At the DFT (r2SCAN) level, a 2D sheet of NiPtO₄ shows a CBM depth below vacuum of 6.92 eV.
At the HSE06@PBE level, a 2D sheet of gallium monosulfide (GaS) (in-plane uniaxial ε = -0.5%, ⊥ shortest lattice translation) shows a CBM depth below vacuum of 3.56 eV.
According to hybrid DFT (HSE06), a 2D sheet of arsenic (As) (in-plane uniaxial ε = +2%, ⊥ shortest lattice translation) has a CBM depth below vacuum of 3.58 eV.
At the DFT (r2SCAN) level, a 2D sheet of ScInNb₂S₄Se₄ (+2% equibiaxial in-plane strain) (remark: doubtful) shows a CBM depth below vacuum of 5.56 eV.
At the DFT (PBEsol) level, a 2D sheet of HfZrSeS₃O₂ (+2% equibiaxial in-plane strain) (remark: doubtful) shows a CBM depth below vacuum of 4.22 eV.
According to DFT (PBEsol), a sheet of InSe has a CBM depth below vacuum of 4.32 eV.
At the PBE+D3 level, a 2D sheet of BiSbTe₃ (+6% equibiaxial in-plane strain) (remark: doubtful) shows a CBM depth below vacuum of 4.46 eV.
At the HSE03 level, a 2D sheet of stannous selenide (SnSe) (+1% equibiaxial in-plane strain) (remark: doubtful: the k-points may have missed a band edge, or a crossing of bands) shows a CBM depth below vacuum of 3.32 eV.
According to DFT (LDA), a 2D sheet of SnSSe has a CBM depth below vacuum of 5.40 eV.
At the PBE+D3 level, a 2D sheet of In₃GaTe₂Se₂ (in-plane uniaxial ε = -2%, ⊥ shortest lattice translation) (remark: doubtful) shows a CBM depth below vacuum of 4.26 eV.
At the PBE0@PBE level, a 2D sheet of Sn₂SSe (lattice parameters set to Ge₂SSe values) shows a CBM depth below vacuum of 2.62 eV.
At the DFT (LDA) level, a 2D sheet of HfTiS₄ (lattice parameters set to HfTiSe₄ values) shows a CBM depth below vacuum of 5.90 eV.
According to DFT (PBEsol), a sheet of Ga3As3H2 (remark: doubtful) has a CBM depth below vacuum of 2.93 eV.
According to DFT (PBE), a 2D sheet of Ge₂SSe (+0.5% equibiaxial in-plane strain) (remark: doubtful: it relaxed to a cell whose proportions differ from the given one's by over 8%) has a CBM depth below vacuum of 3.58 eV.
According to DFT (LDA), a 2D sheet of Ge₂PBr (-2% equibiaxial in-plane strain) has a CBM depth below vacuum of 4.55 eV.
At the DFT (PBE) level, a 2D sheet of nickel hexathiohypodiphosphate (NiPS₃) (remark: not the ground state) shows a CBM depth below vacuum of 5.24 eV.
At the DFT (r2SCAN) level, a sheet of TiSe2 (on the lattice of SnSe2) shows a CBM depth below vacuum of 5.47 eV.
At the DFT (r2SCAN) level, a 2D sheet of platinum(IV) selenide (PtSe₂) shows a CBM depth below vacuum of 4.37 eV.
At the DFT (LDA) level, a 2D sheet of cadmium(II) selenide (CdSe) (remark: doubtful) shows a CBM depth below vacuum of 4.96 eV.
At the DFT (PBEsol) level, a sheet of AlIn4GaSe6 (remark: doubtful) shows a CBM depth below vacuum of 4.44 eV.
At the RPBE level, a 2D sheet of SnGeS₂Se₂ (remark: doubtful) shows a CBM depth below vacuum of 4.95 eV.
According to rSCAN, a 2D sheet of HfSeTe has a CBM depth below vacuum of 4.81 eV.
At the DFT (PBE) level, a sheet of TiSnS4 (-1% biaxial strain in its plane) shows a CBM depth below vacuum of 6.29 eV.
According to DFT (PBE), a 2D sheet of dibismuth tritelluride (Bi₂Te₃) has a CBM depth below vacuum of 4.51 eV.